Computed values

## antifluorite sodium monoxide, ε_[111] = +1.2%, uniaxial
DFT-LDA results
strain energy: 0.433 meV atom⁻¹
uniaxial stress (tension positive): 0.887 GPa

## gallium aluminum antimonide (Ga3Al2Sb5) (space group R3m, No. 160), ε_[1-100] = +3%, uniaxial
MACE-MPA-0 (machine-learned potential) results
strain energy: 5.686 meV atom⁻¹
uniaxial stress (tension positive): 2.048 GPa

## MgHgSeTe (space group R3m, No. 160), ε_[1-100] = -1.5%, uniaxial
r²SCAN results
strain energy: 0.938 meV atom⁻¹
uniaxial stress (tension positive): -0.638 GPa

## yttrium aluminum nitride (YAl2N3) (space group Cmc2_1, No. 36), ε_[010] = -2%, uniaxial
SevenNet-0+D3(BJ) (machine-learned potential) results
strain energy: 2.313 meV atom⁻¹
uniaxial stress (tension positive): -2.950 GPa

## TiMn2 Laves phase, biaxial ε∥ = -0.75%, (0001) plane
PET-OMat-S (machine-learned potential) results
strain energy: 1.312 meV atom⁻¹
average in-plane normal stress (+ tensile, − compressive): -2.270 GPa

## intermetallic Au2CuSn3 (space group C2/m, No. 12), biaxial ε∥ = +0.5%, (001) plane
PET-MAD-S 1.6 (machine-learned potential) results
strain energy: 0.336 meV atom⁻¹
average in-plane normal stress (+ tensile, − compressive): 0.507 GPa

## stannite copper iron tin sulphide, ε_[110] = +4.5%, uniaxial
PET-OMat-S (machine-learned potential) results
strain energy: 8.774 meV atom⁻¹
uniaxial stress (tension positive): 2.904 GPa

## Ga8P3NAs4 (space group R3m, No. 160), biaxial ε∥ = +1.5%, (0001) plane
HSE results
remark: doubtful: it includes the strain energy of another functional's geometry
strain energy: 1.791 meV atom⁻¹

## 4H-Ge (space group P63/mmc), -2% biaxial strain in the (0001) plane
GGA-PBEsol results
remark: doubtful
strain energy: 9.670 meV atom⁻¹

## Se (elemental selenium) (space group P2_1/c, No. 14), -1.5% biaxial (001) strain at constant perpendicular cell length
MACE-MPA-0+D3(BJ) (machine-learned potential) results
strain energy: 1.296 meV atom⁻¹
average in-plane normal stress (+ tensile, − compressive): -0.464 GPa

## As4P3Br3, ultrathin sheet, uniaxially strained by -2.4% along a shortest lattice vector
GGA-PBE results
strain energy: 4.188 meV atom⁻¹
in-plane uniaxial stress (+ tensile, − compressive): -1.224 N/m

## Sn4S7Se (space group Pm, No. 6), ε_[100] = +1.5%, uniaxial
SevenNet-l3i5+D3(BJ) (machine-learned potential) results
strain energy: 1.482 meV atom⁻¹
uniaxial stress (tension positive): 1.345 GPa

## cobalt nickel oxide (CoNiO3) (space group R-3, No. 148), -4.5% biaxial (0001) strain at constant perpendicular cell length
CHGNet 0.3.0 (machine-learned potential) results
strain energy: 41.51 meV atom⁻¹
average in-plane normal stress (+ tensile, − compressive): -19.70 GPa

## α-sodium aluminum dioxide (space group R-3m, No. 166), biaxial ε∥ = +1.2%, (0001) plane
PET-OMat-S (machine-learned potential) results
strain energy: 3.320 meV atom⁻¹
average in-plane normal stress (+ tensile, − compressive): 4.444 GPa

## HgCdSeTe (space group Pmm2, No. 25), -4.5% biaxial (010) strain at constant perpendicular cell length
r²SCAN results
strain energy: 45.93 meV atom⁻¹
average in-plane normal stress (+ tensile, − compressive): -5.417 GPa

## Li8PbO6 (space group R-3), -0.8% uniaxial strain along [0001]
WC results
strain energy: 0.281 meV atom⁻¹
uniaxial stress (tension positive): -1.131 GPa